SrTiO3 perovskite, pseudomorphic (110) layer, equibiaxial strain 0%, crystal symmetry R3c, pseudocubic axis convention a ≤ b / r2SCAN+rVV10 (remark: this method missed its lab check; functionals disagree on how polar it is; the cell is polar, so this may be a frozen ferroelectric's response; its symmetry isn't settled; r2SCAN+rVV10 missed a lab check of how strain shifts anatase's soft mode; omits the quantum motion that keeps real SrTiO3 non-polar) / wavenumber of the soft transverse optical phonon polarised along b: 18 cm⁻¹ / soft-mode dielectric strength normalised to the sum over all polar phonons (E ∥ a): 0.36 / relative weight of the soft mode in the phonon part of the permittivity (E ∥ b): 0.36